Crystal & Symmetry & System & experimental value & Theory & Result \\
\hline
Ba2CaMg2As2F4 & I4/mmm & wavelength: 193 & - & HSE06 with independent particles & absorption coefficient at 193 nm on HSE06's bands 124.10 per μm; electronic permittivity by independent particles on HSE06's bands 4.95 \\
CsFeF₆ & Cmmm & wavelength: 193 & - & HSE06 with independent particles & absorption coefficient at 193 nm on HSE06's bands 63.14 per μm; electronic permittivity by independent particles on HSE06's bands 2.89; Abbe number on HSE06's bands 15.8 \\
Li₃ScAt₆ & C2/m & wavelength: 193 & - & HSE06 with independent particles & absorption coefficient at 193 nm on HSE06's bands 82.74 per μm; electronic permittivity by independent particles on HSE06's bands 5.12; Abbe number on HSE06's bands 8.6 \\
LaPdAuO₄ & C2/c & wavelength: 193 & - & HSE06 with independent particles & absorption coefficient at 193 nm on HSE06's bands 76.81 per μm; electronic permittivity by independent particles on HSE06's bands 5.71 \\
α-Cr₂O₃ & - & wavelength: 193 & electronic permittivity = 6.5 (from n squared) & HSE06 with independent particles & absorption coefficient at 193 nm on HSE06's bands 50.69 per μm; electronic permittivity by independent particles on HSE06's bands 4.79; Abbe number on HSE06's bands 26.3 \\